DFT results

scalar-relativistic MP2 run on isolated neutral O–Os diatomic system, lowest electronic state found, relative to the separate atoms (remark: not checked against measurements; lacks spin-orbit coupling, which matters here) finished: interatomic potential energy U(r) at r = 1.4 Å = -4.009 eV, interatomic potential energy U(r) at r = 1.5 Å = -5.757 eV
scalar-relativistic Hartree-Fock run on an isolated pair of neutral Li and Al atoms, lowest electronic state found, relative to the separate atoms (remark: not checked against measurements) finished: interatomic potential energy U(r) at r = 0.25 Å = 643.5 eV, interatomic potential energy U(r) at r = 0.3 Å = 459.8 eV, interatomic potential energy U(r) at r = 0.35 Å = 345.6 eV, interatomic potential energy U(r) at r = 0.4 Å = 263.1 eV, interatomic potential energy U(r) at r = 0.45 Å = 200.0 eV, interatomic potential energy U(r) at r = 0.5 Å = 152.3 eV
scalar-relativistic Hartree-Fock run on isolated neutral Se–Zr diatomic system, lowest electronic state found, relative to the separate atoms (remark: not checked against measurements) finished: interatomic potential energy U(r) at r = 2.2 Å = -2.507 eV
scalar-relativistic LDA run on isolated neutral Br–La diatomic system, lowest electronic state found, relative to the separate atoms (remark: not checked against measurements) finished: interatomic potential energy U(r) at r = 2.2 Å = -3.872 eV, interatomic potential energy U(r) at r = 2.4 Å = -5.105 eV
scalar-relativistic r2SCAN run on isolated neutral Mg–Sn diatomic system, lowest electronic state found, relative to the separate atoms (remark: not checked against measurements) finished: interatomic potential energy U(r) at r = 1.8 Å = 4.817 eV, interatomic potential energy U(r) at r = 2 Å = 1.694 eV, interatomic potential energy U(r) at r = 2.2 Å = 0.035 eV, interatomic potential energy U(r) at r = 2.4 Å = -0.765 eV
scalar-relativistic MP2 run on isolated neutral Ne–Mg diatomic system, lowest electronic state found, relative to the separate atoms (remark: not checked against measurements) finished: interatomic potential energy U(r) at r = 1.4 Å = 5.015 eV, interatomic potential energy U(r) at r = 1.5 Å = 3.378 eV, interatomic potential energy U(r) at r = 1.6 Å = 2.372 eV, interatomic potential energy U(r) at r = 1.8 Å = 1.323 eV, interatomic potential energy U(r) at r = 2 Å = 0.831 eV, interatomic potential energy U(r) at r = 2.2 Å = 0.548 eV
scalar-relativistic r2SCAN run on isolated neutral As–Pb diatomic system, lowest electronic state found, relative to the separate atoms (remark: not checked against measurements) finished: interatomic potential energy U(r) at r = 0.8 Å = 604.2 eV, interatomic potential energy U(r) at r = 0.9 Å = 370.8 eV, interatomic potential energy U(r) at r = 1 Å = 229.6 eV
scalar-relativistic MP2 run on isolated neutral Cu–Xe diatomic system, lowest electronic state found, relative to the separate atoms (remark: not checked against measurements) finished: interatomic potential energy U(r) at r = 1.3 Å = 42.65 eV, interatomic potential energy U(r) at r = 1.4 Å = 27.68 eV, interatomic potential energy U(r) at r = 1.5 Å = 17.89 eV, interatomic potential energy U(r) at r = 1.6 Å = 11.45 eV, interatomic potential energy U(r) at r = 1.8 Å = 4.494 eV, interatomic potential energy U(r) at r = 2 Å = 1.662 eV